When BC₂N [P222₁] (P = 2 GPa) is calculated with PBE, the d_max from C to its first coordination shell is 1.575 Å and the volumetric change is -0.527 %.